Simulation summary

We ran DD-RSH-CAM on Cr replacing Al in Al<sub>2</sub>SbAs (space group P-4m2) (alloy with ordered site occupancies) and found that its r<sub>min</sub>(Cr–As), charge state q = 0 is 2.51 Å, its chromium displacement from the lattice site in the 0 charge state is 0.32 Å, its r<sub>min</sub>(Cr–As), charge state q = -1 is 2.58 Å and its chromium displacement from the lattice site in the -1 charge state is 0.14 Å.